Calculated properties

[r²SCAN] Ba4In6O13 (Iba2), (100) surface, ending in half a plane of O over O: surface energy = 0.94 J m⁻²